Simulation summary

pyrite-type SnO2 (Pa-3) by r2SCAN meta-GGA → vib. free energy (50 K) 71 meV atom⁻¹, vib. free energy (100 K) 70 meV atom⁻¹, vib. free energy (200 K) 62 meV atom⁻¹, vib. free energy (298 K) 48 meV atom⁻¹, vib. free energy (600 K) -32 meV atom⁻¹, vib. free energy (1000 K) -193 meV atom⁻¹
LaMoO₄ (C2/c, #15) by r²SCAN+U → vib. free energy (50 K) 62 meV atom⁻¹, vib. free energy (100 K) 60 meV atom⁻¹, vib. free energy (200 K) 50 meV atom⁻¹, vib. free energy (298 K) 31 meV atom⁻¹, vib. free energy (600 K) -62 meV atom⁻¹, vib. free energy (1000 K) -241 meV atom⁻¹
O₇V₂Zr (Pa3̄, #205) by r2SCAN meta-GGA → vib. free energy (50 K) 72 meV atom⁻¹, vib. free energy (100 K) 69 meV atom⁻¹, vib. free energy (200 K) 58 meV atom⁻¹, vib. free energy (298 K) 39 meV atom⁻¹, vib. free energy (600 K) -54 meV atom⁻¹, vib. free energy (1000 K) -231 meV atom⁻¹
Al₂Ca₂Se₅ (P3̄m1, #164) by r²SCAN+rVV10 → vib. free energy (50 K) 34 meV atom⁻¹, vib. free energy (100 K) 30 meV atom⁻¹, vib. free energy (200 K) 11 meV atom⁻¹, vib. free energy (298 K) -18 meV atom⁻¹, vib. free energy (600 K) -149 meV atom⁻¹, vib. free energy (1000 K) -382 meV atom⁻¹